DFT results

- a-SiO2 surface at a coverage of 4.1 Si-CH3 nm⁻², etch step (*O)2Si(CH3)2 + HF(g) + H2O(g) → (*O)2SiF(CH3) + CH4(g) + H2O(g) (HF replacing CH3, with H2O as the proton's relay), Si site with initial bond lengths Si-O 1.64, 1.65 Å and Si-C 1.84, 1.85 Å, breaking the 1.85 Å bond, 1.45 nm² cell: r2SCAN+rVV10 (remark: not checked against measurements; one patch of a glass that a learned potential made; one site of one small amorphous model) energy change on co-adsorbing the two unreacted molecules (negative means bound) -1.03 eV, reaction energy ΔE at the most favourable site found (isolated reactants to isolated products) -2.34 eV